* actinium oxychloride (#129): G0W0 from r2SCAN (with r2SCAN's spin-orbit coupling added) calculated lowest direct G₀W₀ quasiparticle gap including SOC 6.45 eV, calculated difference between the direct and fundamental band gaps (G0W0+SOC) 0.06 eV
* Bi$_2$W$_3$O$_{10}$(TeO$_3$)$_2$ (#15): G0W0 from r2SCAN (with r2SCAN's spin-orbit coupling added) calculated lowest direct G₀W₀ quasiparticle gap including SOC 4.48 eV, calculated difference between the direct and fundamental band gaps (G0W0+SOC) 0.09 eV
* BiSbS$_3$ (#62): G0W0 from r2SCAN (with r2SCAN's spin-orbit coupling added) calculated lowest direct G₀W₀ quasiparticle gap including SOC 1.66 eV, calculated difference between the direct and fundamental band gaps (G0W0+SOC) 0.00 eV
* cubic hafnium oxide: G0W0 from r2SCAN (with r2SCAN's spin-orbit coupling added) calculated lowest direct G₀W₀ quasiparticle gap including SOC 5.84 eV, calculated difference between the direct and fundamental band gaps (G0W0+SOC) 0.00 eV
* ScInSe$_2$ (#166): G0W0 from r2SCAN (with r2SCAN's spin-orbit coupling added) calculated lowest direct G₀W₀ quasiparticle gap including SOC 1.88 eV, calculated difference between the direct and fundamental band gaps (G0W0+SOC) 1.00 eV
* lithium triniobate (#14): G0W0 from r2SCAN (with r2SCAN's spin-orbit coupling added) calculated lowest direct G₀W₀ quasiparticle gap including SOC 4.86 eV, calculated difference between the direct and fundamental band gaps (G0W0+SOC) 0.04 eV
* Sr2TaN3 (C2/c): G0W0 from r2SCAN (with r2SCAN's spin-orbit coupling added) calculated lowest direct G₀W₀ quasiparticle gap including SOC 3.83 eV, calculated difference between the direct and fundamental band gaps (G0W0+SOC) 0.04 eV
* Li$_2$Pb$_2$S$_3$ (#164): G0W0 from r2SCAN (with r2SCAN's spin-orbit coupling added) calculated lowest direct G₀W₀ quasiparticle gap including SOC 1.72 eV, calculated difference between the direct and fundamental band gaps (G0W0+SOC) 0.17 eV
* GaAlN2 (Pna21): G0W0 from r2SCAN (with r2SCAN's spin-orbit coupling added) calculated lowest direct G₀W₀ quasiparticle gap including SOC 4.94 eV, calculated difference between the direct and fundamental band gaps (G0W0+SOC) 0.00 eV
* Al$_2$CTe (#122): G0W0 from r2SCAN (with r2SCAN's spin-orbit coupling added) calculated lowest direct G₀W₀ quasiparticle gap including SOC 1.60 eV, calculated difference between the direct and fundamental band gaps (G0W0+SOC) 0.00 eV
* MgSn$_2$O$_5$ (#63): G0W0 from r2SCAN (with r2SCAN's spin-orbit coupling added) calculated lowest direct G₀W₀ quasiparticle gap including SOC 4.56 eV, calculated difference between the direct and fundamental band gaps (G0W0+SOC) 0.16 eV
* PdSe (P42/mbc): G0W0 from r2SCAN (with r2SCAN's spin-orbit coupling added) calculated lowest direct G₀W₀ quasiparticle gap including SOC 0.79 eV, calculated difference between the direct and fundamental band gaps (G0W0+SOC) 0.12 eV
* ZnAlSbTe (#160): G0W0 from r2SCAN (with r2SCAN's spin-orbit coupling added) calculated lowest direct G₀W₀ quasiparticle gap including SOC 2.06 eV, calculated difference between the direct and fundamental band gaps (G0W0+SOC) 0.00 eV
* strontium zinc niobate (#164): G0W0 from r2SCAN (with r2SCAN's spin-orbit coupling added) calculated lowest direct G₀W₀ quasiparticle gap including SOC 5.08 eV, calculated difference between the direct and fundamental band gaps (G0W0+SOC) 0.27 eV
* cotunnite-type barium bromide chloride: G0W0 from r2SCAN (with r2SCAN's spin-orbit coupling added) calculated lowest direct G₀W₀ quasiparticle gap including SOC 7.43 eV, calculated difference between the direct and fundamental band gaps (G0W0+SOC) 0.00 eV
* BaB$_2$S$_4$ (#9): G0W0 from r2SCAN (with r2SCAN's spin-orbit coupling added) calculated lowest direct G₀W₀ quasiparticle gap including SOC 4.34 eV, calculated difference between the direct and fundamental band gaps (G0W0+SOC) 0.08 eV
* orthorhombic perovskite sodium tantalate (#62): G0W0 from r2SCAN (with r2SCAN's spin-orbit coupling added) calculated lowest direct G₀W₀ quasiparticle gap including SOC 4.51 eV, calculated difference between the direct and fundamental band gaps (G0W0+SOC) 0.00 eV
* InGa2AlO6 (C2/c): G0W0 from r2SCAN (with r2SCAN's spin-orbit coupling added) calculated lowest direct G₀W₀ quasiparticle gap including SOC 4.63 eV, calculated difference between the direct and fundamental band gaps (G0W0+SOC) 0.05 eV
* Sr$_5$Si$_2$N$_6$ (#19): G0W0 from r2SCAN (with r2SCAN's spin-orbit coupling added) calculated lowest direct G₀W₀ quasiparticle gap including SOC 3.13 eV, calculated difference between the direct and fundamental band gaps (G0W0+SOC) 0.01 eV
* wurtzite CdTe (P63mc): G0W0 from r2SCAN (with r2SCAN's spin-orbit coupling added) calculated lowest direct G₀W₀ quasiparticle gap including SOC 1.59 eV, calculated difference between the direct and fundamental band gaps (G0W0+SOC) 0.00 eV
* MgPbP$_2$ (#122): G0W0 from r2SCAN (with r2SCAN's spin-orbit coupling added) calculated lowest direct G₀W₀ quasiparticle gap including SOC 1.19 eV, calculated difference between the direct and fundamental band gaps (G0W0+SOC) 0.00 eV
* CdBeSe2 (Pna21): G0W0 from r2SCAN (with r2SCAN's spin-orbit coupling added) calculated lowest direct G₀W₀ quasiparticle gap including SOC 3.18 eV, calculated difference between the direct and fundamental band gaps (G0W0+SOC) 0.00 eV
* Bi6Ti3WO18 (P1): G0W0 from r2SCAN (with r2SCAN's spin-orbit coupling added) calculated lowest direct G₀W₀ quasiparticle gap including SOC 3.88 eV, calculated difference between the direct and fundamental band gaps (G0W0+SOC) 0.08 eV
* Sr$_3$Ga$_2$O$_6$ (#148): G0W0 from r2SCAN (with r2SCAN's spin-orbit coupling added) calculated lowest direct G₀W₀ quasiparticle gap including SOC 5.30 eV, calculated difference between the direct and fundamental band gaps (G0W0+SOC) 0.00 eV
* orthorhombic SrPbO3 (Pnma): G0W0 from r2SCAN (with r2SCAN's spin-orbit coupling added) calculated lowest direct G₀W₀ quasiparticle gap including SOC 1.56 eV, calculated difference between the direct and fundamental band gaps (G0W0+SOC) 0.00 eV
* beta-gallium oxide: G0W0 from r2SCAN (with r2SCAN's spin-orbit coupling added) calculated lowest direct G₀W₀ quasiparticle gap including SOC 4.92 eV, calculated difference between the direct and fundamental band gaps (G0W0+SOC) 0.08 eV
* ordered Hg$_{0.75}$Cd$_{0.25}$S (#121): G0W0 from r2SCAN (with r2SCAN's spin-orbit coupling added) calculated lowest direct G₀W₀ quasiparticle gap including SOC 0.57 eV, calculated difference between the direct and fundamental band gaps (G0W0+SOC) 0.00 eV
* olivine-type Mg$_2$GeSe$_4$: G0W0 from r2SCAN (with r2SCAN's spin-orbit coupling added) calculated lowest direct G₀W₀ quasiparticle gap including SOC 3.07 eV, calculated difference between the direct and fundamental band gaps (G0W0+SOC) 0.11 eV
* zircon-type NbBO$_4$: G0W0 from r2SCAN (with r2SCAN's spin-orbit coupling added) calculated lowest direct G₀W₀ quasiparticle gap including SOC 4.35 eV, calculated difference between the direct and fundamental band gaps (G0W0+SOC) 0.00 eV
* Mg$_2$Al$_2$S$_5$ (#164): G0W0 from r2SCAN calculated lowest direct G₀W₀ quasiparticle gap including SOC 4.04 eV, calculated difference between the direct and fundamental band gaps (G0W0+SOC) 0.16 eV
* alpha-gallium germanium telluride: G0W0 from r2SCAN (with r2SCAN's spin-orbit coupling added) calculated lowest direct G₀W₀ quasiparticle gap including SOC 1.03 eV, calculated difference between the direct and fundamental band gaps (G0W0+SOC) 0.00 eV
* HfSe$_2$S (#11): G0W0 from r2SCAN (with r2SCAN's spin-orbit coupling added) calculated lowest direct G₀W₀ quasiparticle gap including SOC 1.54 eV, calculated difference between the direct and fundamental band gaps (G0W0+SOC) 0.18 eV